First-principles data

Calculations on TiTaWCo in F-43m with PBEsol yield a frequency of the lowest Γ-point optical mode (negative values denote imaginary frequencies) of 178.7 1/cm.

Calculations on Al3PtW2 in R-3m, #166 with HSE06 yield a frequency of the lowest Γ-point optical mode (negative values denote imaginary frequencies) of 97.23 1/cm.

Calculations on Pt4MoTa in Pmmm, #47 with MACE-MPA-0 (machine-learned potential) yield a frequency of the lowest Γ-point optical mode (negative values denote imaginary frequencies) of 73.46 1/cm.

With PET-MAD-S 1.6 (machine-learned potential), we obtain for ZnNa2Br2I2 in P1, #1 (remark: doubtful: it relaxed to a cell whose proportions differ from the given one's by over 8%) a frequency of the lowest Γ-point optical mode (negative values denote imaginary frequencies) of 27.19 1/cm.

With PET-OMat-S+D3(BJ) (machine-learned potential), we obtain for Cl in Cmce (at 6 GPa) a frequency of the lowest Γ-point optical mode (negative values denote imaginary frequencies) of 65.49 1/cm.

With PET-OMat-S (machine-learned potential), we obtain for Fe4MnPd3 in P4/mmm a frequency of the lowest Γ-point optical mode (negative values denote imaginary frequencies) of 78.01 1/cm.

Calculations on FeK2O4 in Cmcm, #63 with PET-OMat-S (machine-learned potential) yield a frequency of the lowest Γ-point optical mode (negative values denote imaginary frequencies) of 37.46 1/cm.

Calculations on CB4Cl6O in R3m, #160 (under an applied pressure of 1.5 GPa) with r2SCAN+D3(BJ) yield a frequency of the lowest Γ-point optical mode (negative values denote imaginary frequencies) of 40.09 1/cm.

Calculations on NbBiSr2O6 in C2/m, #12 with MACE-MPA-0 (machine-learned potential) yield a frequency of the lowest Γ-point optical mode (negative values denote imaginary frequencies) of -51.16 1/cm.

Calculations on Cu3HgS3Te in P3m1, #156 with MACE-MPA-0 (machine-learned potential) yield a frequency of the lowest Γ-point optical mode (negative values denote imaginary frequencies) of 27.92 1/cm.

Calculations on SnTaHf2S8 in P3m1, #156 with rVV10 yield a frequency of the lowest Γ-point optical mode (negative values denote imaginary frequencies) of 16.80 1/cm.

With PET-OMat-S (machine-learned potential), we obtain for La3CuHfS7 in P63 (remark: doubtful: it relaxed to a cell whose proportions differ from the given one's by over 8%) a frequency of the lowest Γ-point optical mode (negative values denote imaginary frequencies) of 32.20 1/cm.